Computed values

Q: What does HSE06 on r²SCAN+rVV10 geometries give for wurtzite AlN containing 8.33 at.% lanthanum relative to total cations ((0001)-oriented film at +1% biaxial strain, single Al44La4N48 special quasirandom structure, lowest unconstrained polarization-switching path found for 48 formula units) (remark: not checked against measurements)?
A: The transition-state energy for polarization switching, relative to the initial polar state is 53.4 meV per formula unit.